Calculated properties

ScMg2Ge2 (P-3m1) | G0W0 from r2SCAN | G0W0 electron lifetime at 2 eV: 10.8 fs | electron inelastic mean free path λ at 2 eV in the G0W0 approximation: 2.9 nm | electron inelastic mean free path λ at 5 eV in the G0W0 approximation: 1.2 nm | hot-hole lifetime at 2 eV (G0W0): 2.5 fs | inelastic scattering length of holes at 2 eV in the G0W0 approximation: 1.5 nm
Sr2Ir2Ge (Immm), start: r²SCAN | G0W0 from r2SCAN | G0W0 electron lifetime at 2 eV: 4.4 fs | electron inelastic mean free path λ at 2 eV in the G0W0 approximation: 1.95 nm | hot-hole lifetime at 2 eV (G0W0): 4.8 fs | inelastic scattering length of holes at 2 eV in the G0W0 approximation: 1.0 nm | electron inelastic mean free path λ at 5 eV in the G0W0 approximation: 0.7 nm
cubic Y4PtCd (F-43m, cubic) | G0W0 from r2SCAN | G0W0 electron lifetime at 2 eV: 3.64 fs | electron inelastic mean free path λ at 2 eV in the G0W0 approximation: 0.4 nm | electron inelastic mean free path λ at 5 eV in the G0W0 approximation: 0.1 nm | hot-hole lifetime at 2 eV (G0W0): 1.9 fs | inelastic scattering length of holes at 2 eV in the G0W0 approximation: 0.5 nm
Sr2Au2Sn (P4/mbm), start: r²SCAN | G0W0 from r2SCAN | G0W0 electron lifetime at 2 eV: 4.7 fs | electron inelastic mean free path λ at 2 eV in the G0W0 approximation: 1.9 nm | hot-hole lifetime at 2 eV (G0W0): 3.6 fs | inelastic scattering length of holes at 2 eV in the G0W0 approximation: 2.1 nm | electron inelastic mean free path λ at 5 eV in the G0W0 approximation: 0.82 nm